DFT results

CdSiPBi (I212121), uniaxially strained by +1.2% along [010] by CAM-B3LYP => V/N 27 Å^3/atom
Pt2ZrMgSr (I-4m2) by DFT (PBEsol) => V/N 22 Å^3/atom
tetragonal strontium hafnate, biaxially strained by +0.75% in the (110) plane by optB88-vdW => elastic strain energy 1.793 meV atom⁻¹, average in-plane stress (σxx + σyy)/2 (tensile > 0) 2.756 GPa
MoReTaP3 (Cm) by r2SCAN meta-GGA => density 10.50 g/cm3, avg. NN distance rNN 2.440 angstrom, a-axis lattice constant 8.543 angstrom, length of lattice vector b 3.247 angstrom, lattice parameter c 6.483 angstrom, β angle of the conventional unit cell 102.1 deg
Zn2Pd3Mo (P4/mmm) by DFT (PBEsol) => lowest zone-centre optic mode frequency (negative when imaginary) 82.09 cm^-1
VHf2S3Te3 (P3m1) by r2SCAN+rVV10 => lowest zone-centre optic mode frequency (negative when imaginary) -54.13 cm^-1
Ca2AlTaO6 (R-3) by HSE06 hybrid DFT => theoretical minimum direct energy gap 5.853 eV
L12 Co3V by RPA@PBEsol (remark: doubtful: it includes the strain energy of another functional's geometry) => enthalpy of formation -0.1 eV atom⁻¹